{"formula": "L10 NiZn", "sg": "No. 123", "case": "(110) surface, 3.8 Å thick", "xc": "DFT (LDA)", "remark": "doubtful", "density of states within about 0.2 eV of the Fermi level [states/eV per atom]": 0.520}
{"formula": "Ge", "case": "neutral H at an interstitial site, 32-atom simulation cell", "xc": "DFT (LDA)", "density of states within about 0.4 eV of the Fermi level [states/eV per atom]": 0.124}
{"formula": "VF2", "sg": "No. 136", "xc": "DFT-PBE", "largest spin moment on one atom [μB]": 2.598}
{"formula": "Al3GaN4", "sg": "Pm-3m", "xc": "MACE-MPA-0 (machine-learned potential)", "energy of mixing from AlN and GaN in the Fm-3m structure [meV/atom]": 50.59}